transition-state theory on rev-vdW-DF2//r2SCAN+rVV10 gives the reaction O-H* + Ru(tmm)(CO)3 → O-Ru(CO)3(tmm·H)* (Ru(tmm)(CO)3 = tricarbonyl(trimethylenemethane)ruthenium) at a full inhibitor layer of pyridine (bound by pyridine → C5H4N* + H*; 2.0 per nm²) on amorphous MoO3 with 4.1 OH per nm² (a model of molybdenum's native oxide) (1.46 nm² cell, gas at 10 Pa) (remark: not checked against measurements; a structure isn't fully relaxed; from a constrained structure, not a true saddle; its electronic state is in doubt; one patch of a glass that a learned potential made; the product can fall back, so it assumes a further step that takes 1 s; with estimated vibrations) a log10 of the net rate per site in s⁻¹ at 150 °C, ignoring competing reactions of -6.2, a log10 of the net rate per site in s⁻¹ at 250 °C, ignoring competing reactions of -7.6 and a log10 of the net rate per site in s⁻¹ at 350 °C, ignoring competing reactions of -8.5.
transition-state theory on rev-vdW-DF2//r2SCAN+rVV10 gives the reaction [C4H9S]* + Si(OH)(OtBu)3 → OH* + [C4H9S]Si(OtBu)3 (Si(OH)(OtBu)3 = tris(tert-butoxy)(hydroxy)silane) at a full inhibitor layer of butanethiol (bound by BuSH → C4H9S* + ½ H2; 5.7 per nm²) on clean Ru(0001) (1.57 nm² cell, gas at 10 Pa) (remark: not checked against measurements; a surface atom is drawn up, over an unknown barrier; an inhibitor lifts off the surface, over an unknown barrier; from a constrained structure, not a true saddle; its electronic state is in doubt; the final products' energy is unknown; with estimated vibrations) a log10 of the net rate per site in s⁻¹ at 150 °C, ignoring competing reactions of -91.0, a log10 of the net rate per site in s⁻¹ at 250 °C, ignoring competing reactions of -74.1 and a log10 of the net rate per site in s⁻¹ at 350 °C, ignoring competing reactions of -62.5.
transition-state theory on r2SCAN+rVV10 gives the reaction Ru(tmm)(CO)3 → Ru(tmm)(CO)2* + CO* (Ru(tmm)(CO)3 = tricarbonyl(trimethylenemethane)ruthenium) at a full inhibitor layer of (dimethylamino)trimethylsilane (bound by SiMe3(NMe2) → SiC5H14N* + ½ H2; 2.0 per nm²), less one molecule per cell, on clean Cu(100) (1.01 nm² cell, gas at 10 Pa) (remark: not checked against measurements; the product can fall back, so it assumes a further step that takes 1 s; with estimated vibrations) a log10 of the net rate per site in s⁻¹ at 150 °C, ignoring competing reactions of 4.2, a log10 of the net rate per site in s⁻¹ at 250 °C, ignoring competing reactions of 3.9 and a log10 of the net rate per site in s⁻¹ at 350 °C, ignoring competing reactions of 2.5.
transition-state theory on r2SCAN+rVV10 predicts that the reaction O-H* + RuCp2 → O-Ru(C5H5)* + CpH (RuCp2 = bis(cyclopentadienyl)ruthenium) on (101)-oriented α-cristobalite SiO2 with single ≡Si–OH groups at a surface concentration of 4.9 nm⁻² (1.63 nm² cell, gas at 10 Pa) (remark: this method missed its lab check on sticking probabilities; the product can fall back, so it assumes a further step that takes 1 s) has a log10 of the net rate per site in s⁻¹ at 150 °C, ignoring competing reactions of -18.8, a log10 of the net rate per site in s⁻¹ at 250 °C, ignoring competing reactions of -16.1, a log10 of the net rate per site in s⁻¹ at 350 °C, ignoring competing reactions of -12.7 and a log10 of the net rate per site in s⁻¹ at 450 °C, ignoring competing reactions of -10.2.
transition-state theory on r2SCAN+rVV10 predicts that the reaction Hf(NMe2)4 → Hf(NMe2)3* + NMe2* (Hf(NMe2)4 = tetrakis(dimethylamido)hafnium) at a full inhibitor layer of chlorotrimethylsilane (bound by SiMe3Cl → SiC3H9* + Cl*; 2.0 per nm²) on clean W(110) (1.48 nm² cell, gas at 10 Pa) (remark: not checked against measurements; a product has no bond to the surface, and might desorb; from a constrained structure, not a true saddle; the inhibitors move aside, over an unknown barrier; the product can fall back, so it assumes a further step that takes 1 s; the top may be a constrained point on the way into the layer; with estimated vibrations) has a log10 of the net rate per site in s⁻¹ at 150 °C, ignoring competing reactions of -6.6.
transition-state theory on optB88-vdW//r2SCAN+rVV10 predicts that the reaction O-H* + LaCp3 → O-La(C5H5)2* + CpH (LaCp3 = tris(cyclopentadienyl)lanthanum) at a full inhibitor layer of butanethiol (bound by BuSH + OH* → C4H9S* + H2O; 3.3 per nm²), less one molecule per cell, on amorphous HfO2 with 6.7 OH per nm² (1.19 nm² cell, gas at 10 Pa) (remark: not checked against measurements; one patch of a glass that a learned potential made; with estimated vibrations) has a log10 of the net rate per site in s⁻¹ at 150 °C, ignoring competing reactions of 3.8, a log10 of the net rate per site in s⁻¹ at 250 °C, ignoring competing reactions of 4.1 and a log10 of the net rate per site in s⁻¹ at 350 °C, ignoring competing reactions of 4.1.
transition-state theory on r2SCAN+rVV10 gives the reaction C5H14NSi* + H2O → SiMe3(NMe2) + OH* at a full inhibitor layer of (dimethylamino)trimethylsilane (bound by SiMe3(NMe2) → SiC5H14N* + ½ H2; 2.0 per nm²) on clean Co(0001) (1.47 nm² cell, gas at 10 Pa) (remark: this method missed its lab check on layers' densities and losses) a log10 of the net rate per site in s⁻¹ at 150 °C, ignoring competing reactions of -1.8, a log10 of the net rate per site in s⁻¹ at 250 °C, ignoring competing reactions of -1.2, a log10 of the net rate per site in s⁻¹ at 350 °C, ignoring competing reactions of -0.7 and a log10 of the net rate per site in s⁻¹ at 450 °C, ignoring competing reactions of -0.3.
transition-state theory on r2SCAN+rVV10 predicts that the reaction MoOCl3* + H2 → MoHCl3(OH)* on hydroxylated monoclinic ZrO2(-111), with 4.5 bridging OH per nm², carrying the product of O-H* + MoOCl4 → O-MoOCl3* + HCl (1.33 nm² cell, gas at 10 Pa) (remark: not checked against measurements; the product can fall back, so it assumes a further step that takes 1 s; with estimated vibrations) has a log10 of the net rate per site in s⁻¹ at 150 °C, ignoring competing reactions of -20.5, a log10 of the net rate per site in s⁻¹ at 250 °C, ignoring competing reactions of -18.7, a log10 of the net rate per site in s⁻¹ at 350 °C, ignoring competing reactions of -17.6 and a log10 of the net rate per site in s⁻¹ at 450 °C, ignoring competing reactions of -16.8.
transition-state theory on ωB97M-V//r2SCAN+rVV10 gives the reaction N-H* + Hf(NEtMe)4 → N-Hf(NEtMe)3* + HNEtMe (Hf(NEtMe)4 = tetrakis(ethylmethylamido)hafnium) on amorphous Si3N4 functionalized with fluorine at 4.3 atoms/nm² and NH at 4.3 groups/nm² (1.16 nm² cell, gas at 10 Pa) (remark: r2SCAN+rVV10 missed its lab check on sticking probabilities; crowded by its periodic images; its edge-sharing tetrahedra may be unusually reactive; one patch of a glass that a learned potential made; the slab has a lower form; with estimated vibrations) a log10 of the net rate per site in s⁻¹ at 150 °C, ignoring competing reactions of 3.5, a log10 of the net rate per site in s⁻¹ at 250 °C, ignoring competing reactions of 2.1, a log10 of the net rate per site in s⁻¹ at 350 °C, ignoring competing reactions of 1.1 and a log10 of the net rate per site in s⁻¹ at 450 °C, ignoring competing reactions of 0.4.
transition-state theory on optB88-vdW//r2SCAN+rVV10 predicts that the reaction Si-H* + B2H6 → Si-B2H5* + H2 on Si0.5Ge0.5(100)-(2×1) with the dangling bond of each dimer atom saturated by one H (1.22 nm² cell, gas at 10 Pa) (remark: r2SCAN+rVV10 missed its lab check on sticking probabilities; an approximate top, which may be no true saddle; one random arrangement of the alloy; with estimated vibrations) has a log10 of the net rate per site in s⁻¹ at 150 °C, ignoring competing reactions of -15.8, a log10 of the net rate per site in s⁻¹ at 250 °C, ignoring competing reactions of -12.4, a log10 of the net rate per site in s⁻¹ at 350 °C, ignoring competing reactions of -10.0 and a log10 of the net rate per site in s⁻¹ at 450 °C, ignoring competing reactions of -8.3.
transition-state theory on HSE06-D3(BJ)//r2SCAN+rVV10 gives the reaction HfCp(NMe2)3 → Hf(C5H5)(NMe2)2* + NMe2* (HfCp(NMe2)3 = (cyclopentadienyl)tris(dimethylamido)hafnium) on hydroxylated wurtzite ZnO(0001) (5.6 bridging OH/nm²) (1.08 nm² cell, gas at 10 Pa) (remark: r2SCAN+rVV10 missed its lab check on sticking probabilities; a lower, reacted state exists; includes a rearrangement of the surface; the adsorbed molecule has a nearly broken bond; the polar slab has an unscreened field; the product can fall back, so it assumes a further step that takes 1 s; the saddle may be that of another motion; with estimated vibrations) a log10 of the net rate per site in s⁻¹ at 150 °C, ignoring competing reactions of 1.7, a log10 of the net rate per site in s⁻¹ at 250 °C, ignoring competing reactions of 1.3, a log10 of the net rate per site in s⁻¹ at 350 °C, ignoring competing reactions of 0.3 and a log10 of the net rate per site in s⁻¹ at 450 °C, ignoring competing reactions of -2.4.
transition-state theory on ωB97M-V//r2SCAN+rVV10 predicts that the reaction O-H* + SiHCl3 → O-SiCl3* + H2 on amorphous Al2O3 with 7.2 OH per nm² (1.11 nm² cell, gas at 10 Pa) (remark: r2SCAN+rVV10 missed its lab check on sticking probabilities; a higher saddle may lie on the way; includes a surface proton's move; one patch of a glass that a learned potential made; other bonds change too; the slab has a lower form) has a log10 of the net rate per site in s⁻¹ at 150 °C, ignoring competing reactions of 0.8, a log10 of the net rate per site in s⁻¹ at 250 °C, ignoring competing reactions of 0.4, a log10 of the net rate per site in s⁻¹ at 350 °C, ignoring competing reactions of 0.1 and a log10 of the net rate per site in s⁻¹ at 450 °C, ignoring competing reactions of -0.1.
transition-state theory on r2SCAN+rVV10 predicts that the reaction [C4H9O3P]H* + HfCl4 → [C4H9O3P]HfCl3* + HCl at a full inhibitor layer of butylphosphonic acid (bound by BuPO3H2 + OH* → PC4H10O3* + H2O; 1.4 per nm²), less one molecule per cell, on W native oxide, modeled as a-WO3 with 4.1 OH/nm² (1.46 nm² cell, gas at 10 Pa) (remark: not checked against measurements; one patch of a glass that a learned potential made; with estimated vibrations) has a log10 of the net rate per site in s⁻¹ at 150 °C, ignoring competing reactions of 4.2, a log10 of the net rate per site in s⁻¹ at 250 °C, ignoring competing reactions of 4.1 and a log10 of the net rate per site in s⁻¹ at 350 °C, ignoring competing reactions of 4.1.
transition-state theory on rev-vdW-DF2//r2SCAN+rVV10 predicts that the reaction Hf(NEtMe)4 → C12H31HfN4* + H* (by C-H scission; Hf(NEtMe)4 = tetrakis(ethylmethylamido)hafnium) on bare NiAl(110) (0.92 nm² cell, gas at 10 Pa) (remark: this method missed its lab check on sticking probabilities; assumes that the H is carried off; crowded by its periodic images; with estimated vibrations) has a log10 of the net rate per site in s⁻¹ at 150 °C, ignoring competing reactions of 4.1, a log10 of the net rate per site in s⁻¹ at 250 °C, ignoring competing reactions of 4.0, a log10 of the net rate per site in s⁻¹ at 350 °C, ignoring competing reactions of 3.3 and a log10 of the net rate per site in s⁻¹ at 450 °C, ignoring competing reactions of 2.2.
transition-state theory on r2SCAN+rVV10 gives the reaction Ru(EtCp)2 → Ru(EtCp)* + EtCp* (Ru(EtCp)2 = bis(ethylcyclopentadienyl)ruthenium) at a full inhibitor layer of (dimethylamino)trimethylsilane (bound by SiMe3(NMe2) → SiC5H14N* + ½ H2; 2.0 per nm²), less one molecule per cell, on clean Rh(111) (0.99 nm² cell, gas at 10 Pa) (remark: not checked against measurements; crowded by its periodic images; from a constrained structure, not a true saddle; r2SCAN+rVV10's magnetism here may be an artefact; with estimated vibrations) a log10 of the net rate per site in s⁻¹ at 150 °C, ignoring competing reactions of -2.2, a log10 of the net rate per site in s⁻¹ at 250 °C, ignoring competing reactions of -2.0 and a log10 of the net rate per site in s⁻¹ at 350 °C, ignoring competing reactions of -1.9.
transition-state theory on HSE06-D3(BJ)//r2SCAN+rVV10 predicts that the reaction O-H* + HfCl4 → O-HfCl3* + HCl at a full inhibitor layer of (dimethylamino)trimethylsilane (bound by SiMe3(NMe2) + H* → SiC3H9* + C2H7N; 2.3 per nm²), less one molecule per cell, on hydroxylated rutile SnO2 (110) slab with 4.7 terminal OH/nm² and 4.7 bridging OH/nm² (1.29 nm² cell, gas at 10 Pa) (remark: not checked against measurements; an unconfirmed saddle; sensitive to the slab's thickness; with estimated vibrations) has a log10 of the net rate per site in s⁻¹ at 150 °C, ignoring competing reactions of 3.3, a log10 of the net rate per site in s⁻¹ at 250 °C, ignoring competing reactions of 4.1 and a log10 of the net rate per site in s⁻¹ at 350 °C, ignoring competing reactions of 4.1.
transition-state theory on rev-vdW-DF2//r2SCAN+rVV10 gives the reaction [C6H6N]* + MoO2Cl2 → Cl* + [C6H6N]MoO2Cl at a full inhibitor layer of aniline (bound by aniline + OH* → C6H6N* + H2O; 3.3 per nm²), less one molecule per cell, on hydroxylated (0001) surface of hexagonal La2O3 with 10.0 OH groups per nm² (1.20 nm² cell, gas at 10 Pa) (remark: not checked against measurements; from a constrained structure, not a true saddle; the products lie above the transition state; the slab has a lower form; the surface has many forms, and lower ones may exist; with estimated vibrations) a log10 of the net rate per site in s⁻¹ at 250 °C, ignoring competing reactions of 4.2, a log10 of the net rate per site in s⁻¹ at 400 °C, ignoring competing reactions of 4.2 and a log10 of the net rate per site in s⁻¹ at 550 °C, ignoring competing reactions of 4.0.
transition-state theory on optB88-vdW//r2SCAN+rVV10 gives the reaction Mo(cht)(CO)3 → C10H7MoO3* + H* (by C-H scission, on the surface's metal atoms; Mo(cht)(CO)3 = tricarbonyl(cycloheptatriene)molybdenum) at a full inhibitor layer of acetylacetone (enol) (bound by Hacac → C5H7O2* + ½ H2; 3.4 per nm²) on bare TiN(100) (1.78 nm² cell, gas at 10 Pa) (remark: not checked against measurements; from a constrained structure, not a true saddle; its electronic state is in doubt; the final products' energy is unknown; with estimated vibrations) a log10 of the net rate per site in s⁻¹ at 150 °C, ignoring competing reactions of -54.3, a log10 of the net rate per site in s⁻¹ at 250 °C, ignoring competing reactions of -44.6 and a log10 of the net rate per site in s⁻¹ at 350 °C, ignoring competing reactions of -37.9.
transition-state theory on optB88-vdW//r2SCAN+rVV10 gives the reaction Si-H* + Hf(NEtMe)4 → Si-Hf(NEtMe)3* + HNEtMe (Hf(NEtMe)4 = tetrakis(ethylmethylamido)hafnium) on dimerized Si(100)-(2×1) slab bearing one NH2 per dimer along one side of the row and one H per dimer along the other (1.18 nm² cell, gas at 10 Pa) (remark: r2SCAN+rVV10 missed its lab check on sticking probabilities; a lower path may exist; crowded by its periodic images; with estimated vibrations) a log10 of the net rate per site in s⁻¹ at 150 °C, ignoring competing reactions of -3.5, a log10 of the net rate per site in s⁻¹ at 250 °C, ignoring competing reactions of -3.8, a log10 of the net rate per site in s⁻¹ at 350 °C, ignoring competing reactions of -4.0 and a log10 of the net rate per site in s⁻¹ at 450 °C, ignoring competing reactions of -4.1.
transition-state theory on r2SCAN+rVV10 gives the reaction C4H9S* → C4H8 + SH* at a full inhibitor layer of butanethiol (bound by BuSH → C4H9S* + ½ H2; 5.7 per nm²) on bare Ir(111) (1.59 nm² cell) (remark: this method missed its lab check on layers' densities and losses; a structure isn't fully relaxed; the loss may only thin the layer; with estimated vibrations) a log10 of the net rate per site in s⁻¹ at 150 °C, ignoring competing reactions of -4.8, a log10 of the net rate per site in s⁻¹ at 250 °C, ignoring competing reactions of -1.4, a log10 of the net rate per site in s⁻¹ at 350 °C, ignoring competing reactions of 1.0 and a log10 of the net rate per site in s⁻¹ at 450 °C, ignoring competing reactions of 2.6.
transition-state theory on r2SCAN+rVV10 predicts that the reaction [C4H11O3P]* + Ru(tmm)(CO)3 → [C4H11O3P]Ru(tmm)(CO)2* + CO (Ru(tmm)(CO)3 = tricarbonyl(trimethylenemethane)ruthenium) at a full inhibitor layer of butylphosphonic acid (bound by BuPO3H2 + OH* → PC4H10O3* + H2O; 3.8 per nm²), less one molecule per cell, on model ruthenium native oxide, disordered RuO2 on Ru(0001), OH density 3.8 per nm² (1.57 nm² cell, gas at 10 Pa) (remark: not checked against measurements; an unconfirmed saddle; its electronic state is in doubt; one patch of a glass that a learned potential made; the reference layer relaxed to a lower form; the separated products may be too high; with estimated vibrations) has a log10 of the net rate per site in s⁻¹ at 150 °C, ignoring competing reactions of -15.6, a log10 of the net rate per site in s⁻¹ at 250 °C, ignoring competing reactions of -12.9 and a log10 of the net rate per site in s⁻¹ at 350 °C, ignoring competing reactions of -11.0.
transition-state theory on r2SCAN+rVV10 gives the reaction MoCl5 → MoCl4* + Cl* at a full inhibitor layer of pinacolborane (bound by HBpin → BC6H12O2* + ½ H2; 2.6 per nm²) on clean Mo(110) (1.54 nm² cell, gas at 10 Pa) (remark: not checked against measurements; each molecule is taken to wait as the bound ion; from a constrained structure, not a true saddle; other bonds change too; the adsorbed precursor is ionized, so this holds only at about one per cell; the top may be a constrained point on the way into the layer; with estimated vibrations) a log10 of the net rate per site in s⁻¹ at 250 °C, ignoring competing reactions of -0.7, a log10 of the net rate per site in s⁻¹ at 400 °C, ignoring competing reactions of 2.2 and a log10 of the net rate per site in s⁻¹ at 550 °C, ignoring competing reactions of 3.7.
transition-state theory on r2SCAN+rVV10 predicts that the reaction Hf(MeCp)2Me(OMe) → Hf(MeCp)2(OMe)* + Me* (Hf(MeCp)2Me(OMe) = methoxo(methyl)bis(methylcyclopentadienyl)hafnium) on bare TiSi2 (C54) (001) (1.57 nm² cell, gas at 10 Pa) (remark: this method missed its lab check on sticking probabilities; a lower, reacted state exists; other bonds change too; the product can fall back, so it assumes a further step that takes 1 s; the saddle may be that of another motion; the slab has a lower form; with estimated vibrations) has a log10 of the net rate per site in s⁻¹ at 150 °C, ignoring competing reactions of 4.1, a log10 of the net rate per site in s⁻¹ at 250 °C, ignoring competing reactions of 4.1, a log10 of the net rate per site in s⁻¹ at 350 °C, ignoring competing reactions of 4.0 and a log10 of the net rate per site in s⁻¹ at 450 °C, ignoring competing reactions of 2.0.
transition-state theory on rev-vdW-DF2//r2SCAN+rVV10 gives the reaction Ru(cymene)(chd·H)* + H2 → RuH(cymene)* + chd·H2 on Ru(cymene)(chd)-dosed a-TiO2, 4.1 OH/nm², i.e. O-H* + Ru(cymene)(chd) → O-Ru(cymene)(chd·H)* (1.46 nm² cell, gas at 10 Pa) (remark: not checked against measurements; a lower path may exist; an approximate top, which may be no true saddle; one patch of a glass that a learned potential made) a log10 of the net rate per site in s⁻¹ at 150 °C, ignoring competing reactions of -10.5, a log10 of the net rate per site in s⁻¹ at 250 °C, ignoring competing reactions of -8.0, a log10 of the net rate per site in s⁻¹ at 350 °C, ignoring competing reactions of -6.3 and a log10 of the net rate per site in s⁻¹ at 450 °C, ignoring competing reactions of -5.1.